First-principles data

Crystal & Space group & Functional & Result \\
\hline
Ag$_{2}$Mg$_{6}$Sr & P4/mmm & r2SCAN & states at the Fermi level per eV per atom of its element (Sr 4d) 0.76; states at the Fermi level per eV per atom of its element (Ag 4d) 0.034 \\
Hf$_{2}$SbZr & Cmcm & r2SCAN & states at the Fermi level per eV per atom of its element (Hf 5d) 0.84; states at the Fermi level per eV per atom of its element (Zr 4d) 1.12; states at the Fermi level per eV per atom of its element (Sb 5s) 0.016; states at the Fermi level per eV per atom of its element (Sb 5p) 0.11 \\
Mg2Pd2Al3 & C2/m & r2SCAN & states at the Fermi level per eV per atom of its element (Pd 4d) 0.10; states at the Fermi level per eV per atom of its element (Al 3p) 0.32 \\
BiMg$_{14}$Si & P$\bar{6}$m2 & r2SCAN & states at the Fermi level per eV per atom of its element (Si 3p) 0.58; states at the Fermi level per eV per atom of its element (Bi 6s) 0.008; states at the Fermi level per eV per atom of its element (Bi 6p) 0.34 \\
InMgZr$_{2}$ & I4/mmm & r2SCAN & states at the Fermi level per eV per atom of its element (Zr 4d) 1.14; states at the Fermi level per eV per atom of its element (In 5s) 0.010; states at the Fermi level per eV per atom of its element (In 5p) 0.36 \\
Mo$_{6}$Ta$_{2}$V$_{3}$ & C2/m & r2SCAN & states at the Fermi level per eV per atom of its element (Ta 5d) 0.54; states at the Fermi level per eV per atom of its element (V 3d) 0.80; states at the Fermi level per eV per atom of its element (Mo 4d) 0.36 \\
PtSi$_{2}$ & Cmce & r2SCAN & states at the Fermi level per eV per atom of its element (Pt 5d) 0.15; states at the Fermi level per eV per atom of its element (Si 3p) 0.14 \\
SrCoNiAs2 & I-4m2 & r2SCAN & states at the Fermi level per eV per atom of its element (Sr 4d) 0.34; states at the Fermi level per eV per atom of its element (Co 3d) 0.71; states at the Fermi level per eV per atom of its element (Ni 3d) 0.49; states at the Fermi level per eV per atom of its element (As 4s) 0.032; states at the Fermi level per eV per atom of its element (As 4p) 0.40 \\